Calculated properties

* vanadium iron gallium germanide V6Fe12Ga5Ge (Cmmm): r²SCAN B_0 156 GPa
* 3R-InSe: evGW0 from r²SCAN minimum direct band gap (evGW0) 1.52 eV [experiment: smallest direct gap = 1.35 eV (rhombohedral)]
* zinc molybdenum oxide Zn3MoO6 (P2): r²SCAN theoretical minimum direct energy gap 1.34 eV
* CoNi3Be4 (Im-3m): r²SCAN modulus of rigidity 140 GPa, elastic modulus 343 GPa
* La2Er2Mg2InAl (P-4m2): r²SCAN modulus of rigidity 30 GPa, elastic modulus 76 GPa
* copper iron oxide CuFeO2 (P41212): r²SCAN+U density ρ 5.05 g/cm3 [experiment: CuFeO2 (delafossite, R-3m): density = 5.41 g/cm³]
* intermetallic Co8Ni3 (C2/m): r²SCAN B_0 220 GPa
* yttrium bismuth cobalt selenide YBiCo2Se5 (P1): r²SCAN+rVV10 theoretical electronic band gap 0.51 eV
* Mg2Ga2O3 (P-3m1): r²SCAN atomic volume 11.6 A^3/atom
* Ti4CrGa3 (I4/mcm): r²SCAN modulus of rigidity 77 GPa, elastic modulus 191 GPa
* strontium lead telluride Sr2PbTe3 (Immm): r²SCAN+rVV10 formation energy from the elements -1.51 eV per atom
* gold molybdenum nitride AuMoN (P3m1): r²SCAN density ρ 13.57 g/cm3, E_compound − E_competing phases 44 meV per atom, cohesive energy 4.93 eV per atom, electronic density of states at the Fermi level N(E_F) 0.33 per eV per atom
* Y4As2Se3 (C2/m): r²SCAN+rVV10 formation energy from the elements -2.02 eV per atom
* lanthanum manganese aluminum nitride LaMn3AlN4 (P-1): r²SCAN theoretical minimum direct energy gap 0.20 eV
* intermetallic TiNbNi2 (Pm): r²SCAN net spin moment 0.00 Bohr magnetons per atom
* lanthanum hafnium oxide La2HfO4 (Pbam): r²SCAN+rVV10 atomic volume 14.8 A^3/atom